Formula; Space group; System; Functional; Remark; Isotropic hyperfine constant a(²⁹Si) [MHz]; b(²⁹Si) (A∥ = a + 2b) [MHz]
4H-carborundum; P6₃mc, No. 186; Mg_Si-N_C complex, 4H polytype, charge +1, spin 1, on the hexagonal site of C and the quasi-cubic site of Si, about Cs symmetry, nucleus: Si with 4 C at 1.85 to 1.88 Å, 1.85 Å from the atom with the most spin, mean of 2 alike, the lower in isotropic coupling's size of 2 such; PBEsol on HSE06 geometries; the isotropic part lacks core polarization; 6.96; -0.46
c-elemental silicon; -; Cl_Si, charge 0, spin 1/2, about C1 symmetry, nucleus: Si with 4 Si at 2.35 to 2.36 Å, 6.81 Å from the atom with the most spin; HSE06; "may be spin-contaminated; rough, as it's sensitive to the k-mesh; the isotropic part lacks core polarization"; 40.1; 2.58
β-Si3N4; P63/m; B on Si's site next to Mg on Si's site, charge 0, spin 1/2, about C1 symmetry, nucleus: Si with 4 N at 1.63 to 2.03 Å, 2.74 Å from the atom with the most spin; DD-PBE0 on HSE06 geometries; the isotropic part lacks core polarization; -19.3; -4.65